* the transition state in the aqueous oxidation of the Si-H bond of SiH(GeH3)2-H (a cluster model of SiGe) by H2SO5, 3 further explicit waters, etchant at 1 mol/L, its parts already together, one-step oxidation; at this point: Si-O forms, H-O forms, Si-H breaks, O-O breaks and H transfer: B3LYP-D4/C-PCM Si–H(leaving group) distance 1.588 angstrom, magnitude of the imaginary wavenumber 779 cm-1, bond-forming Si–O distance 2.933 angstrom, angle between the incoming and leaving groups at the reaction center 10 °
* the third transition state in the aqueous oxidation of the Si-H bond of Si(SiH3)2(OH)-H (a cluster model of silicon) by H2O2 with HCl, 3 further explicit waters, etchant at 1 mol/L, its parts already together, multistep oxidation; at this point: H-O forms, Si-H breaks, O-O breaks and 3 H transfers: B3LYP-D4/C-PCM Si–H(leaving group) distance 1.576 angstrom, magnitude of the imaginary wavenumber 532 cm-1
* second intermediate in the aqueous cleavage of the Si-H bond of Si(OSiH3)(SiH3)2-H (a cluster model of silicon's native oxide) by water (helped by H3PO4), 3 further explicit waters, etchant at 1 mol/L, associative path; at this point: adduct: B3LYP-D4/C-PCM Si–H(leaving group) distance 1.566 angstrom
* first intermediate in the aqueous cleavage of the Si-H bond of Si(OH)3-H by water (helped by NH3), 3 further explicit waters, etchant at 1 mol/L, associative path; at this point: adduct: B3LYP-D4/C-PCM Si–H(leaving group) distance 1.543 angstrom
* first intermediate in the aqueous oxidation of the Si-H bond of SiF3-H by peracetic acid with HF, 3 further explicit waters, etchant at 1 mol/L, its parts already together, multistep oxidation; at this point: adduct: B3LYP-D4/C-PCM Si–H(leaving group) distance 1.469 angstrom, interatomic distance between Si and O in the new bond 1.744 angstrom, ∠(new ligand–central atom–leaving group) 124 °
* second transition state in the aqueous cleavage of the Si-H bond of Si(GeH3)3-H (a cluster model of SiGe) by F⁻ with NH4⁺, 3 further explicit waters, etchant at 1 mol/L, its parts already together, associative path; at this point: Si-H breaks and H transfer: B3LYP-D4/C-PCM Si–H(leaving group) distance 1.929 angstrom, magnitude of the imaginary wavenumber 460 cm-1
* intermediate in the aqueous cleavage of the Si-H bond of SiH(GeH3)2-H (a cluster model of SiGe) by F⁻ with NH4⁺, 3 further explicit waters, etchant at 1 mol/L, its parts already together, associative path; at this point: adduct: B3LYP-D4/C-PCM Si–H(leaving group) distance 1.488 angstrom, interatomic distance between Si and F in the new bond 1.842 angstrom, ∠(new ligand–central atom–leaving group) 88 °
* intermediate in the aqueous oxidation of the Si-H bond of Si(SiH3)2(OH)-H (a cluster model of silicon) by H2SO5, 3 further explicit waters, etchant at 1 mol/L, its parts already together, multistep oxidation; at this point: adduct: B3LYP-D4/C-PCM Si–H(leaving group) distance 1.477 angstrom
* transition state in the aqueous oxidation of the Si-H bond of SiH3-H by peracetic acid with HF, 3 further explicit waters, etchant at 1 mol/L, its parts already together, one-step oxidation; at this point: Si-O forms, H-O forms, Si-H breaks, O-O breaks and 4 H transfers: B3LYP-D4/C-PCM Si–H(leaving group) distance 1.578 angstrom, magnitude of the imaginary wavenumber 721 cm-1, bond-forming Si–O distance 1.841 angstrom, angle between the incoming and leaving groups at the reaction center 59 °
* intermediate in the aqueous cleavage of the Si-H bond of SiH-H on an edge of a ten-atom cage cut from silicon and capped with H, as on a (100) face (a cluster model of silicon) by HF2⁻ with NH4⁺, 3 further explicit waters, etchant at 1 mol/L, its parts already together, associative path; at this point: adduct: B3LYP-D4/C-PCM Si–H(leaving group) distance 1.491 angstrom, interatomic distance between Si and F in the new bond 1.855 angstrom, ∠(new ligand–central atom–leaving group) 88 °
* intermediate in the aqueous oxidation of the Si-H bond of Si(OSiH3)(SiH3)2-H (a cluster model of silicon's native oxide) by H2O2 with NH3, 3 further explicit waters, etchant at 1 mol/L, its parts already together, multistep oxidation; at this point: adduct: B3LYP-D4/C-PCM Si–H(leaving group) distance 1.495 angstrom
* second transition state in the aqueous oxidation of the Si-H bond of Si(OH)3-H by H2SO5, 3 further explicit waters, etchant at 1 mol/L, its parts already together, multistep oxidation; at this point: H-O forms, Si-H breaks, O-O breaks and 2 H transfers: B3LYP-D4/C-PCM Si–H(leaving group) distance 1.566 angstrom, magnitude of the imaginary wavenumber 613 cm-1